| formula | space group | case | method | surface energy per unit area [J/m^2] |
|---|---|---|---|---|
| tantalum tetratelluride (TaTe4) | P4/mcc | (100) face, 13.0 Å slab | PBEsol | 0.2 |